[r2SCAN] monoclinic lutetium dititanate in C2/m, monoclinic: hole–LO-phonon Fröhlich coupling α_h = 3.09, binding energy of the hole polaron = 242 meV, effective mass of the hole polaron = 3.3 mₑ, effective longitudinal optical phonon frequency = 75 meV